Compound, Symmetry, Method, Lowest ω_opt(Γ) (< 0 if imaginary) [cm^-1]
B₂Ni₅Zr, "Immm, orthorhombic", PET-OMat-S (machine-learned potential), 111.2
Fe₂PtTa, "I4̄m2, tetragonal", DFT-PBEsol, 142.4